{"compound": "the reaction SiH3N(CH3)2* → N(CH3)2* + SiH3* on Si-terminated MnP-type RhSi(011) (axes b < a < c) precovered with 12.6 Si per nm²", "system": "1.58 nm² cell", "method": "RPBE//rev-vdW-DF2", "remark": "not checked against measurements; the search may have missed a lower arrangement of the layer", "ΔE of reaction with adsorbates at infinite separation [eV]": -0.66}
{"compound": "amorphous SiO2 with 4.1 × 10¹⁴ OH groups/cm²", "system": "reaction O-H* + O-GaCl2* → (O)2GaCl* + HCl (later ligand exchange; following O-H* + GaCl3 → O-GaCl2* + HCl; the grafted Ga is bonded to one O and one OH of the surface), 1.45 nm² surface cell", "method": "rev-vdW-DF2//r2SCAN+rVV10", "remark": "not checked against measurements; one patch of a glass that a learned potential made", "reaction energy to separated products at the most favourable site found [eV]": 1.70}
{"compound": "surface dissociation step Hf(NH3)I4* + * → Hf(NH3)I3* + I* on Hf/N-terminated HfN(100)", "method": "rev-vdW-DF2", "remark": "this method puts whole depositions too far uphill", "ΔE of reaction with adsorbates at infinite separation [eV]": 0.41}
{"compound": "surface dissociation step CHCHN* + * → C2H2* + N* on Co/Si-terminated CoSi2(110)", "method": "optB88-vdW//rev-vdW-DF2", "remark": "not checked against measurements", "ΔE of reaction with adsorbates at infinite separation [eV]": 0.38}
{"compound": "reaction AlH(Cp)* → AlH* + (Cp)* on Al-terminated Ni2Al3(10-11)", "method": "r2SCAN+rVV10//rev-vdW-DF2", "remark": "this method puts whole depositions too far uphill", "ΔE of reaction with adsorbates at infinite separation [eV]": -0.59}
{"compound": "(100)-oriented HfF4 surface", "system": "ligand transfer F* + TiCl4 → Cl* + TiFCl3, which hands Cl to a top Hf atom (originally bonded to 6 F; already with 2 Cl in place of as many F), surface unit cell of 1.52 nm²", "method": "r2SCAN+rVV10", "remark": "not checked against measurements; other bonds change too", "net reaction energy including product desorption, relative to the separated reactants [eV]": 0.59, "reaction energy before product desorption, relative to the separated reactants [eV]": -0.54, "desorption energy of the volatile product [eV]": 1.14}
{"compound": "the reaction AlH2Cl* → AlHCl* + H* on Al/Ru-terminated RuAl(110)", "method": "rev-vdW-DF2", "remark": "this method puts whole depositions too far uphill", "ΔE of reaction with adsorbates at infinite separation [eV]": 0.02}
{"compound": "the reaction Al(CH3)3* → Al(CH3)2* + CH3* on Al-terminated Al3Ta(110) precovered with 3.6 N(CH3)2 per nm²", "system": "1.4 nm² cell", "method": "optB88-vdW//rev-vdW-DF2", "remark": "this method puts whole depositions too far uphill; it may split as it lands; the layer rearranges into a higher form than its reference, and a lower one may exist", "ΔE of reaction with adsorbates at infinite separation [eV]": -0.13}